DFT results

PBE+D3(BJ) run on trigonal Pt3SSe5 [P3m1], substitutional Cl on the S site (ClS), substitution level 1/4 finished: substitution energy = 0.5 eV
PBEsol run on WC-type NNb, substitutional O on the N site (ON), substitution level 1/18 finished: substitution energy = -1.0 eV
MACE-MPA-0 (machine-learned potential) run on triclinic HfN4Ti2Zr [P-1], substitutional Bi on the Ti site (BiTi), substitution level 1/8 finished: substitution energy = 7.9 eV
r2SCAN run on trigonal CdTe3Zn2 [P3m1], substitutional In on the Zn site (InZn) (site 1 of 2), substitution level 1/8 finished: substitution energy = 1.1 eV
rev-vdW-DF2 run on trigonal Ag5O6Pb2 [P-31m], substitutional In on the Ag site (InAg) (3-fold site), substitution level 1/10 (remark: doubtful: it includes the strain energy of another functional's geometry) finished: substitution energy = -1.4 eV
MS2 run on NiSb2 [Pnnm], Pb substituting for Sb, 1 in 16 (remark: doubtful: it includes the strain energy of another functional's geometry) finished: substitution energy = 0.5 eV
PET-OMAD-S (machine-learned potential) run on monoclinic ordered Ga0.75Al0.25As [Cm], substitutional Ge on the Al site (GeAl) (site 1 of 2), substitution level 1/4 finished: substitution energy = 1.0 eV
r2SCAN run on YSc2Al2N5 [R3m], Zr substituting for Sc (site 2 of 2), 1 in 8 (remark: doubtful) finished: substitution energy = -0.1 eV
PET-OMat-S (machine-learned potential) run on tetragonal Al4CoNi3 [P4/mmm], substitutional Mn on the Co site (MnCo), substitution level 1/4 finished: substitution energy = 0.7 eV
PET-OMat-S (machine-learned potential) run on orthorhombic BC2N [Pmm2], substitutional Al on the B site (AlB), substitution level 1/8 finished: substitution energy = 4.0 eV
PBE run on CaSnF6 [R-3], Sb substituting for Sn, 1 in 4 (remark: doubtful) finished: substitution energy = 1.7 eV
SevenNet-l3i5 (machine-learned potential) run on monoclinic Al3GaIn2N6 [Cm], substitutional C on the N site (CN) (next to 3 Al and 1 In), substitution level 1/18 finished: substitution energy = 3.4 eV